Formula  Symmetry  Case  Method  Remark  Result
zinc blende AlN with Ca on 4.17% of the cation sites and Si on 4.17% of the cation sites  -  stress-free, one quasi-random Al44Ca2Si2N48 cell  DFT (r2SCAN)  the same calculation in HSE06 missed its lab check  calculated band gap (counting any defect levels) 2.62 eV
Ga,Ta co-doped antipolar orthorhombic Pbca ZrO₂ with 12.5% Ga and 12.5% Ta on the cation sites  -  0 GPa, Zr₂₄Ga₄Ta₄O₆₄ quasirandom supercell, single configuration  HSE06 on r²SCAN+rVV10 geometries  not checked against measurements  calculated band gap (counting any defect levels) 5.09 eV
0°-aligned WSe₂/WSe₂ bilayer (bottom layer AbA, top layer BcB)  -  4 GPa pressure applied perpendicular to the layers, first letter is the lowest site, anion sites in capitals  DFT (LDA)  not checked against measurements  calculated band gap 1.00 eV
perovskite-phase BaSnO₃  -  (001)-oriented film under 0% biaxial strain, space group I4/mcm  DFT-PBEsol  not checked against measurements; its symmetry isn't settled  calculated band gap 0.96 eV
Janus WSSe monolayer (Se-W-S, S facing up) on a single WSe₂ layer in AbA BcB registry  -  stacking written from the bottom layer up, anion sites capitalized, lattice mismatch fully accommodated by strain  HSE06 on r²SCAN+rVV10 geometries  not checked against measurements  calculated band gap 1.86 eV
Te-doped monoclinic Hf₀.₅Zr₀.₅O₂ (P21/c) with 6.25% of cation sites substituted  -  0 GPa, Hf₁₅Zr₁₅Te₂O₆₄ quasirandom supercell, single configuration  HSE06 on r²SCAN+rVV10 geometries  not checked against measurements  calculated band gap (counting any defect levels) 4.42 eV
Sc-doped wurtzite AlN with Sc on 25% of cation sites, filling adjacent (0001) planes one after another  -  Al₃₆Sc₁₂N₄₈ cell relaxed to zero stress, P reversal in 48 f.u., lowest-energy path obtained with no constraints imposed  HSE06 on r²SCAN+rVV10 geometries  -  calculated band gap (at the transition state) 4.30 eV
PdF2  Pbca  -  optB88-vdW//rev-vdW-DF2  open d shells are described poorly without a U; on a k-mesh that can miss the band edges  calculated band gap 0.17 eV
HfO₂ in the centrosymmetric orthorhombic Pbcn structure with vanadium substituting for 6.25% of the cations and nitrogen for 3.12% of the anions  -  0 GPa, Hf₃₀V₂O₆₂N₂ quasirandom supercell, single configuration  DFT (LDA)  not checked against measurements  calculated band gap (counting any defect levels) 2.35 eV
w-GaN:Y with Y at 16.7% of cation sites  -  (0001) film, equibiaxial strain +3%, one SQS realization, cell contents Ga₄₀Y₈N₄₈  r²SCAN+rVV10  the same calculation in HSE06 missed its lab check  calculated band gap (counting any defect levels) 1.89 eV
tetragonal (P42/nmc) ZrO₂ doped with Ge on 3.12% of the cation sites, plus uncompensated vacancies on 3.12% of the O sites  -  0 GPa, Zr₃₁GeO₆₂ quasirandom supercell, single configuration  DFT (LDA)  not checked against measurements  calculated band gap (counting any defect levels) 1.23 eV
(010) 180° domain wall in orthorhombic Pca21 HfO₂  -  +3% a-axis and 0% b-axis strain transverse to the polar axis, tetragonal pattern maintained, polar layers in registry  HSE06 on r²SCAN+rVV10 geometries  not checked against measurements  calculated band gap (of a single domain, on the supercell's k-mesh) 6.13 eV; calculated band gap (with the walls, on the supercell's k-mesh) 5.86 eV; valence band edge relative to a single domain's 0.30 eV; conduction band edge relative to a single domain's 0.04 eV
perovskite SrTiO3 with 3 Ba for Sr in 4 formula units  -  lowest arrangement found, (001) film at -1% biaxial strain, space group Pm  DD-PBE0 on r²SCAN+rVV10 geometries  not checked against measurements; functionals give different space groups; for one orientation of the dopants  calculated band gap 3.40 eV
sphalerite-structure Ga₀.₇₅Sc₀.₂₅N:In (12.5 at.% of cations)  -  0 GPa, Ga₃₀Sc₁₂In₆N₄₈ quasirandom supercell, single configuration  DFT-PBEsol  the same calculation in HSE06 missed its lab check  calculated band gap (counting any defect levels) 1.95 eV
rutile TiO2  -  (110) film clamped to the lattice of RhO2, space group Cmm2  DFT-PBEsol  not checked against measurements  calculated band gap 2.05 eV
wurtzite Al0.67Sc0.33N with La on 16.7% of the cation sites  -  (0001) film at -2% biaxial strain, one quasi-random Al24Sc16La8N48 cell  HSE06 on r²SCAN+rVV10 geometries  this method missed its lab check  calculated band gap (counting any defect levels) 3.31 eV
the 180° domain wall on (11-20) in wurtzite GaP  -  the armchair inversion boundary, at -3% biaxial strain across the polar axis  HSE06 on r²SCAN+rVV10 geometries  not checked against measurements; small changes of the gap are unreliable  calculated band gap (of a single domain, on the supercell's k-mesh) 2.10 eV; calculated band gap (with the walls, on the supercell's k-mesh) 2.16 eV; valence band edge relative to a single domain's -0.03 eV; conduction band edge relative to a single domain's 0.03 eV
w-AlN:Sc with Sc at 27.1% of cation sites  -  zero pressure, single Al₃₅Sc₁₃N₄₈ SQS realization, lowest switching path found with all atoms free to move independently, 48 f.u.  HSE06 on r²SCAN+rVV10 geometries  -  calculated band gap (at the transition state) 4.06 eV
non-polar orthorhombic (Pbcn) HfO2 with Al on 6.25% of the cation sites, compensating vacancies on 1.56% of the O sites and uncompensated vacancies on 1.56% of the O sites  -  stress-free, one quasi-random Hf30Al2O62 cell  HSE06 on r²SCAN+rVV10 geometries  not checked against measurements  calculated band gap (counting any defect levels) 2.53 eV
Al₀.₆₇Sc₀.₃₃N with 8.33% cation-site La doping in the layered-hexagonal (h-BN-type) phase, layers held planar  -  0 GPa, Al₂₈Sc₁₆La₄N₄₈ quasirandom supercell, single configuration  HSE06 on r²SCAN+rVV10 geometries  this method missed its lab check  calculated band gap (counting any defect levels) 2.26 eV
anatase TiO₂ supercell of 8 formula units with 2 Ti replaced by Y and 2 Li added interstitially  -  space group P1̄, lowest-energy configuration sampled, fully relaxed at zero pressure  HSE06 on r²SCAN+rVV10 geometries  not checked against measurements; the anatase cell is partly reconstructed  calculated band gap 3.65 eV
Y-doped ferroelectric orthorhombic ZrO₂ (Pca2_1, 12.5% of cation sites) with charge-compensating vacancies on 3.12% of the O sites and the dopants successively filling adjacent cation planes perpendicular to the a axis  -  unstressed, Zr₂₈Y₄O₆₂ simulation cell, uniform polarization switching through a tetragonal intermediate structure  HSE06 on r²SCAN+rVV10 geometries  the polar phase is strongly distorted; includes an atom's hop to another site  calculated band gap (at the transition state) 5.46 eV
layered hexagonal (held flat) ZnO with Cd on 4.17% of the cation sites  -  stress-free, one quasi-random Zn46Cd2O48 cell  DFT (LDA)  the same calculation in HSE06 missed its lab check  calculated band gap (counting any defect levels) 0.97 eV
Ti-doped monoclinic ZrO₂ (P21/c) with 6.25% of cation sites substituted  -  polar-phase (111) in-plane lattice, ε∥ = 0%, this phase in its lowest-energy epitaxial orientation, single quasirandom Zr₃₀Ti₂O₆₄ supercell  r²SCAN+rVV10  not checked against measurements; the monoclinic phase is strongly distorted  calculated band gap (counting any defect levels) 3.79 eV
rutile-structured TiO₂ with Ti-site Hf substitution (1 in 8 f.u.)  -  monoclinic Cm structure, constrained to the SnO₂ lattice in the (110) film plane  DFT (LDA)  not checked against measurements; functionals give different space groups; for one orientation of the dopants  calculated band gap 2.22 eV
orthorhombic antipolar HfO₂ (space group No. 61, Pbca) containing silicon on 18.8% of its cation sites  -  0 GPa, Hf₂₆Si₆O₆₄ quasirandom supercell, single configuration  HSE06 on r²SCAN+rVV10 geometries  not checked against measurements  calculated band gap (counting any defect levels) 5.55 eV
Sc-doped m-Hf₀.₅Zr₀.₅O₂ (P21/c), 6.25 cat% Sc, with 1.56% compensating O vacancies  -  polar-phase (001) in-plane lattice, ε∥ = 0%, this phase in its lowest-energy epitaxial orientation, single quasirandom Hf₁₅Zr₁₅Sc₂O₆₃ supercell  DFT (r2SCAN)  not checked against measurements  calculated band gap (counting any defect levels) 4.02 eV
Zr-substituted perovskite SrTiO₃ (1 Zr on Ti sites per 4 formula units)  -  coherent (110) epilayer on SrRuO₃ substrate, SG P1  r²SCAN+rVV10  not checked against measurements; for one orientation of the dopants  calculated band gap 2.70 eV
NaCl-type Al₀.₈₃Sc₀.₁₇N with La substituting 4.17% of the cations  -  0 GPa, Al₃₈Sc₈La₂N₄₈ quasirandom supercell, single configuration  DFT (r2SCAN)  the same calculation in HSE06 missed its lab check  calculated band gap (counting any defect levels) 2.02 eV
polar Pca2₁ Hf₀.₅Zr₀.₅O₂ containing Mg on 3.12% of cation sites together with compensating O-site vacancies on 1.56% of O sites  -  (111) film, in-plane biaxial strain -2%, a single quasi-random Zr₁₆Hf₁₅MgO₆₃ configuration, best (lowest) unconstrained path found for reversing P in 32 f.u.  HSE06 on r²SCAN+rVV10 geometries  -  calculated band gap (at the transition state) 5.38 eV
rock-salt MgO  -  (111) film clamped to the lattice of VN, space group R-3m  DFT-PBEsol  not checked against measurements  calculated band gap 5.03 eV
AlN with 4.17% cation-site B doping in the layered-hexagonal (h-BN-type) phase, layers held planar  -  0 GPa, Al₄₆B₂N₄₈ quasirandom supercell, single configuration  HSE06 on r²SCAN+rVV10 geometries  this method missed its lab check  calculated band gap (counting any defect levels) 4.44 eV